r2SCAN+U gives cubic rubidium hexafluoromanganate(IV) a Rb RMS displacement per axis at 298 K of 0.150 Å, a Mn RMS displacement per axis at 298 K of 0.129 Å and a F RMS displacement per axis at 298 K of 0.164 Å. DFT-r2SCAN predicts that Cd2SnSiP4 (I-4) has a Cd RMS displacement per axis at 298 K of 0.113 Å, a Sn RMS displacement per axis at 298 K of 0.090 Å, a Si RMS displacement per axis at 298 K of 0.085 Å and a P RMS displacement per axis at 298 K of 0.092 Å. r2SCAN+U predicts that copper nickel iron oxide (CuNiFe4O8) (C2/m, monoclinic) has a Cu RMS displacement per axis at 298 K of 0.070 Å, a Ni RMS displacement per axis at 298 K of 0.066 Å, a Fe RMS displacement per axis at 298 K of 0.066 Å and an O RMS displacement per axis at 298 K of 0.073 Å. r2SCAN+U gives schafarzikite-type NiSb2O4 a Ni RMS displacement per axis at 298 K of 0.090 Å, a Sb RMS displacement per axis at 298 K of 0.099 Å and an O RMS displacement per axis at 298 K of 0.113 Å.